First-principles data

reconstruction of the F-bearing fluorinated ($\bar{1}$11) facet of m-HfO$_2$, with 2.3 O removed per nm² and 2 F put in place of each, 1.31 nm² cell by HSE06//r²SCAN+rVV10 (remark: a rebuilt layer, which a real surface needn't reach) -> energy of the highest occupied electronic state in the slab's upper half, with the vacuum level at zero -10.09 eV, LUMO energy of the top half of the slab with respect to the vacuum level -3.30 eV